DFT results

Calculations on V8CrW3 (space group C2/m) with GGA-PBEsol yield a mean distance from Cr to its 14 nearest neighbours of 2.781 Å and a mean distance from W to its 14 nearest neighbours of 2.789 Å.